Simulation summary

PBE spin-spin tensor predicts that the NV⁻ defect with three cap-site Si atoms in diamond has a zero-field splitting parameter D of 2579 MHz and a ZFS parameter E of 0.430 MHz. PBE (216 sites) predicts that the NV⁻ center in 3C-SiC with Sn at a back site has a zero-field splitting parameter D of 961.6 MHz, a ZFS parameter E of 52.4 MHz and an isotropic ¹³C HFCC at C1 of 75.3 MHz. PBE (216 sites) predicts that a charge-neutral VV centre with a pair of back-site tin atoms in 3C-SiC subjected to (−0.2, −0.2, −0.2)% strain has a zero-field splitting parameter D of 965.9 MHz, an isotropic ¹³C HFCC at C1 of 80.5 MHz and an anisotropic hyperfine constant b of ¹³C at C1 of 19.2 MHz.